{"formula": "single-layer MoS2 with an amorphous Al2O3 overlayer", "case": "O dangling bond (backed by two Al) (charge +1; 0.1 Å into the amorphous Al2O3 from the interface; nearest its centre are O at 0.0 Å, S at 1.5 Å and Al at 1.9 Å) in a stack", "xc": "PBEsol on HSE06+D3(BJ) geometries", "remark": "atoms' shifts narrowly missed their lab check; one small model of the interface; includes a wider rearrangement of the stack; atoms move off their sites; the defect has rebonded away from its first site", "initial-state S 2p binding energy shift due to the defect, for a single atom 3.2 Å from the defect centre [eV]": 0.25, "initial-state Al 2p binding energy shift due to the defect, for a single atom 3.3 Å from the defect centre [eV]": 0.45, "initial-state S 2p binding energy shift due to the defect, for a single atom 3.3 Å from the defect centre [eV]": 0.25, "initial-state Mo 3d binding energy shift due to the defect, for a single atom 3.4 Å from the defect centre [eV]": 0.18, "initial-state S 2p binding energy shift due to the defect, for a single atom 3.4 Å from the defect centre [eV]": 0.23, "initial-state O 1s binding energy shift due to the defect, for a single atom 3.4 Å from the defect centre [eV]": 0.32}